Compound, Method, Remark, "log₁₀(k_−1/s⁻¹), reverse step, per site with θ = 1 for each reacting adsorbate, T = 300 °C"
decomposition of adsorbed Ta(NH)I3 to adsorbed TaNI3 and adsorbed H on the nitrogen-terminated (10-11) face of ε-TaN, harmonic transition-state theory on r2SCAN+rVV10//rev-vdW-DF2, the same calculation in rev-vdW-DF2 missed its lab check on barriers; further bonds break past the saddle, -14.8